When the gas-phase dissociative electron attachment e⁻ + Ti(OtBu)2 → Ti(OtBu) + OtBu⁻ is calculated with r2SCAN-D4//ωB97X-D3(BJ) (remark: not checked against measurements; a ground state's spin is unsure), the thermochemical threshold energy at 0 K is 3.50 eV.